r2SCAN+rVV10 gives a (111)-cut slab of r-phase (R3) HfO2 with 5 cationic layers and vacuum on both sides (indexed on a 5.1 × 5.1 × 5.1 Å cell, with 2 H2O taken up on each face per 44 Å² cell, faces named by its polarization as cut) (remark: not checked against measurements; the film left that phase as it relaxed, and what it became depends on the search) a half the slab's total excess 2D stress along the 7.13 Å lattice vector (tensile positive) of -0.20 N/m, a surface excess stress per side of the slab, at right angles to the 7.13 Å cell axis (negative if compressive) of -0.35 N/m and an excess shear stress abs(σ12) per slab surface (axis 1 along the 7.13 Å lattice vector) of 5.01 N/m.